Simulation summary

r2SCAN+U predicts that AgCrF6Mg [#163] has a ⟨q_Bader⟩(Ag) of 0.85 e, a ⟨q_Bader⟩(Mg) of 1.79 e, a ⟨q_Bader⟩(Cr) of 2.04 e and a ⟨q_Bader⟩(F) of -0.78 e.

r2SCAN gives PtRh3Sn4Sr2 [#115] a principal component of the electric field gradient at the strontium site of 1.28 ×10²¹ V/m², an EFG asymmetry parameter η at the Sr site of 0.19, a size of the Sr NMR quadrupolar coupling CQ of 9.47 MHz and a highest NQR transition frequency for Sr of 1.57 MHz.

r2SCAN+rVV10 gives La5AlS4 [I4/m] a stiffness coefficient c16 of 25.3 GPa.

r2SCAN gives GeLaNi2 [#51] a principal component of the electric field gradient at the lanthanum site of -2.69 ×10²¹ V/m², an EFG asymmetry parameter η at the La site of 0.10, a size of the La NMR quadrupolar coupling CQ of 13.4 MHz, a highest NQR transition frequency for La of 2.86 MHz, a principal component of the electric field gradient at the germanium site of 3.14 ×10²¹ V/m² and an EFG asymmetry parameter η at the Ge site of 0.01.

r2SCAN gives CrNa3Np3S8 [#166] a calculated band gap Eg of 0.00 eV.

r2SCAN with spin–orbit coupling predicts that Ba2HfO6Th [#87] has a spin splitting of the valence band of 0.00 meV, a valence-band linear Rashba/Dresselhaus spin-splitting coefficient of 0.00 eV Å, a conduction band spin-splitting energy of 0.00 meV and a linear spin-splitting coefficient of the conduction band of 0.00 eV Å.

r2SCAN predicts that AgO5PTi [#15] has an O 2p orbital occupancy per atom of 5.0 and a VBM-referenced center of mass of the occupied O 2p partial DOS of -4.03 eV.

r2SCAN predicts that TiTa5Ru6 [Immm] has a DOS at EF of 0.77 per eV per atom.

r2SCAN predicts that N8RaSi6 [#44] has an energy above the hull (EAH) of 0.0 meV/atom, a cohesive energy (E_coh) of 5.82 eV per atom, a D_calc of 4.62 g/cm³ and a formation energy E_f calculated with spin–orbit coupling (SOC) of -1.298 eV per atom.

r2SCAN predicts that PdRh5Ti3 [#193] has a V/N of 14.4 Å³ per atom.

r2SCAN predicts that monoclinic CaO5Si2 has an effective mass mn* for electrons 8° away from [10−1] of 0.42 mₑ and an electron mass transverse to that direction of 0.51 mₑ.

r2SCAN gives RhF3 [Pnma] a m*h,b of 2.7 mₑ, an effective hole mass parallel to a of 3.5 mₑ and a hole effective mass along the c axis of 4.1 mₑ.